Simulation summary

According to DFT-r2SCAN, Sr2CuO2F2 (I4/mmm, tetragonal) has a calculated least direct gap of 1.14 eV. At the DFT-r2SCAN level, SrAlRuO5 (C2/c) shows a largest atomic moment of 1.41 μB, a magnetisation of 0.00 T and a lead of parallel spins over the best other order of -138 meV per magnetic atom. According to DFT-r2SCAN, Zr2As (I4/mmm) has a volume of 20 Å³/atom. According to DFT-PBE, La4AuSbO4 (Cmmm, orthorhombic) has a formation energy of -2.7 eV/atom.